- TaHfMoRh in P4mm, at the lattice parameters of TaNbMoRh: vdW-DF3-opt2 (remark: doubtful) ⟨vF⟩ 3.195 10⁵ m/s
- CaSnF6 in P312, at 16 GPa: LDA lowest ω_opt(Γ) (< 0 if imaginary) -50.17 cm^-1, average electronic part of the relative permittivity 2.446, zero-frequency electronic refractive index (directional average) 1.564, birefringence (ne − no) 0.023
- W2CuPd3 in Pmm2: EAM (force field) atomic volume 15.6 Å³ per atom
- MgYSiGe2 in P3m1: MACE-MPA-0 (machine-learned potential) atomic volume 22.0 Å³ per atom